DFT results

With r2SCAN meta-GGA, we obtain for the potassium platinum sulfide K$_2$PtS$_2$ in #36 (remark: doubtful) an orientationally averaged effective hole mass (harmonic average) of 1.972 m_e.

Calculations on the scandium indium aluminum nitride Sc$_2$InAlN$_4$ in #160 with DFT (PBEsol) yield an orientationally averaged effective hole mass (harmonic average) of 0.608 m_e, a polycrystalline shear modulus in the Voigt-Reuss-Hill approximation of 135.1 GPa, a VRH Young's modulus of 334.4 GPa, a second-order elastic constant C$_{11}$ of 411.1 GPa and a second-order elastic constant C$_{12}$ of 127.7 GPa.

With WC, we obtain for the lead tin telluride Pb$_3$SnTe$_4$ in #12 (remark: doubtful) an orientationally averaged effective hole mass (harmonic average) of 0.102 m_e.

With r2SCAN meta-GGA, we obtain for the zinc rhenium oxide ZnReO$_3$ in #148 (remark: doubtful) an orientationally averaged effective hole mass (harmonic average) of 1.288 m_e.

With r2SCAN meta-GGA, we obtain for the cesium lutetium cadmium bromide CsLuCdBr$_6$ in #149 (remark: doubtful) an orientationally averaged effective hole mass (harmonic average) of 3.305 m_e.

With SCAN+rVV10, we obtain for the barium scandium lithium oxide Ba$_2$ScLiO$_4$ in #123 an orientationally averaged effective hole mass (harmonic average) of 0.949 m_e.

Calculations on the gold tungsten sulfide Au$_2$WS$_4$ in #121 with r2SCAN+rVV10 yield an orientationally averaged effective hole mass (harmonic average) of 0.582 m_e.

Calculations on Cd3Zn4S6Se in R3m with DFT (PBEsol) yield an orientationally averaged effective hole mass (harmonic average) of 0.374 m_e, a polycrystalline shear modulus in the Voigt-Reuss-Hill approximation of 24.44 GPa, a VRH Young's modulus of 65.40 GPa, a second-order elastic constant C$_{11}$ of 103.5 GPa and a second-order elastic constant C$_{12}$ of 48.31 GPa.